Calculations on Cu2MnI4 (Fmm2) with PBEsol yield a net magnetic moment μ of 0.00 μ_B/atom.